Calculated properties

r2SCAN+rVV10 gives the reaction Zr-O + HBr → Zr-Br + H-O of one molecule with one Zr-O bond in amorphous ZrO2 (at one 2.38 Å bond picked as typical, with the attacked Zr bonded to 6 O, and the leaving O to 4 Zr at angles of 86°, 92° and 92° to the bond, in the product) (remark: a learned potential made the glass; other bonds change too; the molecule falls apart with no barrier) a Bader charge of the attacked Zr of 2.59 e, a Bader charge of the leaving O of -1.31 e, a Bader charge of the molecule's Br of -0.57 e and a Bader charge of the transferred H of 0.58 e.